DFT-PBEsol run on AlWO₄ in C2/m, Hf atom occupying a W lattice site, substitution level 1/8 finished: ΔE_sub = -3.2 eV
AM05 run on ZnMg₃Ba₂ in R-3m, In atom occupying a Mg lattice site, substitution level 1/12 (remark: doubtful: it includes the strain energy of another functional's geometry) finished: ΔE_sub = -0.9 eV
vdW-DF run on TiZrSe₄ in P2/m, Nb atom occupying a Zr lattice site, substitution level 1/4 (remark: doubtful: it includes the strain energy of another functional's geometry) finished: ΔE_sub = 2.0 eV
DFT-PBEsol run on Nb₂TiSb in P4₂/mmc, In atom occupying a Sb lattice site, substitution level 1/8 finished: ΔE_sub = 1.3 eV
PET-OMAD-S (machine-learned potential) run on La₆GeTe₃S₂ in C2/m, P atom occupying a Te lattice site (site 2 of 2), substitution level 1/9 finished: ΔE_sub = 0.2 eV
PET-MAD-S 1.6 (machine-learned potential) run on Al₄Mo₁₁Nb in Amm2, Ga atom occupying an Al lattice site (next to 11 Mo and 1 Nb), substitution level 1/8 finished: ΔE_sub = 0.2 eV
PET-OMat-S (machine-learned potential) run on LaCo2 in P6/mmm, Ce substituting for La, 1 in 8 finished: ΔE_sub = 0.0 eV
hybrid DFT (HSE06) run on pseudowollastonite-type strontium metasilicate, Au atom occupying a Si lattice site (site 2 of 2), substitution level 1/6 finished: ΔE_sub = 12.3 eV
AM05 run on ThSi2-type yttrium disilicide, Hf atom occupying an Y lattice site, substitution level 1/10 (remark: doubtful: it includes the strain energy of another functional's geometry) finished: ΔE_sub = 1.3 eV
DFT (r2SCAN) run on PtK₂Te₂ in C2/m, Sb atom occupying a Te lattice site, substitution level 1/14 finished: ΔE_sub = 1.3 eV
SevenNet-0 (machine-learned potential) run on Na5BrI4 in I4/mmm, Te substituting for I (site 2 of 2), 1 in 12 finished: ΔE_sub = 1.7 eV
r2SCAN+rVV10 run on Pt2Zn3Sn2 in P63/mmc, As substituting for Sn, 1 in 12 finished: ΔE_sub = 0.6 eV
DFT-PBEsol run on Ca2Pt6Si3 in P31m, Sn substituting for Si, 1 in 9 finished: ΔE_sub = 1.2 eV
SCAN+rVV10 run on B20 RuGe in P2₁3, Sn atom occupying a Ru lattice site, substitution level 1/16 (remark: doubtful: it includes the strain energy of another functional's geometry) finished: ΔE_sub = 2.8 eV
SevenNet-l3i5 (machine-learned potential) run on Ga₅Mo in C2/c, Zn atom occupying a Ga lattice site (10-fold site), substitution level 1/30 finished: ΔE_sub = -0.2 eV
r2SCAN+rVV10 run on Ga₂TeS in Cm, Hg atom occupying a Ga lattice site (site 1 of 6), substitution level 1/18 finished: ΔE_sub = 1.6 eV